Simulation summary

When a substitutional W impurity at the Pb site (W_Pb) in Pb2ZrTiO6 (PZT 50/50) (#160) (on the 3a site with 9 O neighbours at a mean 2.77 Å) is calculated with HSE06 (remark: spin-orbit coupling matters here, and is left out; less sure for a partly filled d or f shell; the host's gap is unsure), the (3+/4+) charge transition level above the VBM is 2.52 eV, the (3+/4+) charge transition level below the CBM is 1.41 eV, the (2+/3+) charge transition level above the VBM is 2.77 eV, the (2+/3+) charge transition level below the CBM is 1.16 eV, the (0/2+) charge transition level above the VBM is 2.90 eV and the (0/2+) charge transition level below the CBM is 1.03 eV. We ran HSE06 (relaxed in HSE06) + transition-state theory with r2SCAN prefactors on H_i in a-In-Ga-Zn-O (In:Ga:Zn = 2:1:2) (mean over sites) (remark: a learned potential made the glass; not checked against measurements; in r2SCAN it would probably ionise first at some sites) and found that its log10(rate/s⁻¹) at T = 100 °C, metal-bound H hopping to another metal by the lowest-barrier path, charge -1 is 1.7, its log10(rate/s⁻¹) at T = 250 °C, metal-bound H hopping to another metal by the lowest-barrier path, charge -1 is 5.0 and its log10(rate/s⁻¹) at T = 400 °C, metal-bound H hopping to another metal by the lowest-barrier path, charge -1 is 6.8. When gaseous SiH2(OiPr) (name: dihydrido(isopropoxo)silicon) is calculated with ωB97X-D3(BJ), the min. Si-H distance (centre to ligand) is 1.490 Å, the longest centre–ligand distance r_max(Si–H) is 1.500 Å, the Si–O distance is 1.646 Å, the hydrogen–silicon–hydrogen angle is 111 degrees, the minimum bond angle θ(H–Si–O) is 106 degrees and the largest hydrogen–silicon–oxygen bond angle is 110 degrees. When the gas-phase reaction Sb(NEtMe)3 + H2O → Sb(NEtMe)2(OH) + HNEtMe is calculated with ωB97M-V//PBE0-D3(BJ) (remark: not checked against measurements; the barrier from the reactants' complex may be much higher), the ΔH^‡ at 298 K for one step, referenced to isolated reactants is 25.6 kJ/mol, the ΔG‡ (298 K, 1 bar), one step, relative to separated reactants is 73 kJ/mol, the ΔG‡ (500 K, 1 bar), one step, relative to separated reactants is 104 kJ/mol and the ΔG‡ (700 K, 1 bar), one step, relative to separated reactants is 136 kJ/mol. We ran LAK on r2SCAN geometries on an O atom (bonded to 1 In, 1 Ga and 1 Zn at 1.90 to 2.05 Å) in a-InGaZnO (In:Ga:Zn = 2:1:1) (defect-free, quenched sample 3) (remark: such values missed their lab check; a learned potential made the glass) and found that its ¹⁷O quadrupolar coupling constant C_Q is 5.46 MHz. We ran r2SCAN on r2SCAN+rVV10 geometries on a Br atom (bonded to H, and to Ti of the surface) of intact adsorbed HBr on bare C54-TiSi2(001) (coverage 0.64 per nm²) (remark: the thin slab distorts; the surface is metastable, as it has a lower form; at best metastable, as a reacted form is lower) and found that its Bader effective charge of bromine in the ground state is -0.18 e, its Bader atomic charge q(Br) in the core-hole final state, hole charge counted is 0.16 e and its ΔN_Bader of the adsorbate (core-hole state minus ground state, overestimates charge transfer) is 0.78. When a free-standing (101) slab of polar orthorhombic (Pca21) ZrO2 with 8 cation layers (polar axis c, at +3% biaxial strain, bare) is calculated with r2SCAN+rVV10 (remark: not checked against measurements; it may have no barrier to the lower form; only metastable), the avg. bond length (cation layer no. 7 from the +P surface) is 2.101 Å and the avg. bond length (cation layer no. 8 from the +P surface) is 2.048 Å. We ran r2SCAN on monoclinic P21/c Hf0.5Zr0.5O2 with 18.8% cation-site Nd doping and 4.69% of O sites vacant for charge compensation (stress-free, one quasi-random Hf13Zr13Nd6O61 cell) (remark: not checked against measurements; a more distorted form of the stress-free monoclinic phase is lower; 4f levels left out) and found that its calculated band gap (counting any defect levels) is 4.20 eV.